Calculated properties

non-crystalline SiOCN with 11 atom % H (represented by Si40O40N18C10H14), reaction Si-O + CH3OH → Si-OCH3 + H-O of one molecule with one Si-O bond, at one 1.62 Å bond picked as typical, with the attacked Si bonded to 2 O and 2 N, and the leaving O to 2 Si at an angle of 130° to the bond | r2SCAN on r2SCAN+rVV10 geometries (remark: the same calculation in r2SCAN+rVV10 missed its lab check on reaction energies; the glass is a bond-switching model) | energy of the product minus that of the free molecule plus the empty glass 1.60 eV